{"compound": "CsRhSe2", "space_group": "R3m", "method": "PET-OMAD-S (machine-learned potential)", "cell volume per atom [Å³/atom]": 25}